- Ge3Si7Sn4 [R3m, #160], ε_biax = +1% in the (10-10) plane: r²SCAN density of states N(E) averaged over approximately EF ± 0.4 eV 0.104 states/eV per atom
- CGe3Si2Ta2 [Cmm2, #35], P = 12 GPa: GGA-PBE density of states N(E) averaged over approximately EF ± 0.4 eV 0.392 states/eV per atom
- WMo2N3 [Cmc21], at 7.5 GPa: optB88-vdW density of states N(E) averaged over approximately EF ± 0.4 eV 0.462 states/eV per atom
- CrO6Re [P4/mbm, #127], keeping the CrMoO6 lattice: GGA-PBEsol density of states N(E) averaged over approximately EF ± 0.4 eV 0.284 states/eV per atom
- Hf3Al3C5 [P63/mmc], +1% biaxial strain in the (0001) plane, other dimensions held: GGA-PBE density of states N(E) averaged over approximately EF ± 0.4 eV 0.085 states/eV per atom, mean biaxial stress (tension positive) 5.241 GPa
- LaNi2Zn [P6_3/mmc, #194]: GGA-PBEsol density of states N(E) averaged over approximately EF ± 0.4 eV 0.654 states/eV per atom
- CHf4N7Ti4 [Amm2, #38], keeping the Ti4V4CN7 lattice: BLYP density of states N(E) averaged over approximately EF ± 0.4 eV 0.283 states/eV per atom
- SnSi5C3Ge3 [P3m1], +0.5% uniaxial strain along [0001]: WC density of states N(E) averaged over approximately EF ± 0.4 eV 0.131 states/eV per atom
- ordered Ta1.5Nb0.5C [P2/m, #10]: r²SCAN density of states N(E) averaged over approximately EF ± 0.4 eV 0.271 states/eV per atom
- SnTe2 (tin ditelluride) [Fd-3m, #227], +3% (001) biaxial strain, out-of-plane dimension fixed: AM05 density of states N(E) averaged over approximately EF ± 0.4 eV 0.632 states/eV per atom
- S4SbV [P6_3/mmc, #194], in the ferromagnetic phase: PBE+D3(BJ) density of states N(E) averaged over approximately EF ± 0.4 eV 0.577 states/eV per atom, spin polarization ratio near the Fermi energy 43.25 %, largest on-site spin moment 1.003 μ_B
- ordered Si2Ge0.5Sn0.5C [Pm, #6], ordering with Pm symmetry, 71% of pairs unlike: r²SCAN density of states N(E) averaged over approximately EF ± 0.4 eV 0.183 states/eV per atom
- MoNb3O8 [Cm, #8], P = 6 GPa: DFT-LDA density of states N(E) averaged over approximately EF ± 0.4 eV 0.207 states/eV per atom
- ordered NaCrP0.25As0.75 [Pmm2, #25], +2.4% strain applied along the [001] axis: SCAN density of states N(E) averaged over approximately EF ± 0.4 eV 0.426 states/eV per atom, spin polarization ratio near the Fermi energy 4.84 %, largest on-site spin moment 2.909 μ_B
- Ga12Th [Fm-3m, #225]: r²SCAN density of states N(E) averaged over approximately EF ± 0.4 eV 0.335 states/eV per atom
- KNi2In9 [P6/mmm], +1% biaxial strain in the (11-20) plane: GGA-PBE density of states N(E) averaged over approximately EF ± 0.4 eV 0.341 states/eV per atom